Simulation summary

r²SCAN+U run on Ba3In2NpO9 (P-3m1) finished: average QTAIM atomic volume of Ba = 23.2 Å³, average QTAIM atomic volume of In = 11.1 Å³, average QTAIM atomic volume of Np = 13.4 Å³, average QTAIM atomic volume of O = 13.9 Å³
r²SCAN run on Co8FeS8 (Fm-3m) finished: average QTAIM atomic volume of Co = 10.3 Å³, average QTAIM atomic volume of Fe = 9.7 Å³, average QTAIM atomic volume of S = 16.9 Å³
r²SCAN run on Pt₄CaP₂ (P4₂/mnm) finished: average QTAIM atomic volume of Ca = 12.1 Å³, average QTAIM atomic volume of Pt = 18.3 Å³, average QTAIM atomic volume of P = 13.9 Å³
r²SCAN run on Pd2CuZn (Fm-3m) finished: average QTAIM atomic volume of Pd = 16.1 Å³, average QTAIM atomic volume of Cu = 11.1 Å³, average QTAIM atomic volume of Zn = 10.8 Å³